First-principles data

We ran PBEsol on a neutral Ga_Ag center in tetragonal GaAgAu5 (space group #123) (28-atom host supercell) and found that its density of states within about 0.4 eV of the Fermi level is 0.317 states/eV per atom. When vanadium replacing Hf in rhombohedral ordered Hf1.5Zr0.5C (space group #166) (on 1 of 12 sublattice sites) is calculated with BEEF-vdW, the density of states within about 0.4 eV of the Fermi level is 0.570 states/eV per atom.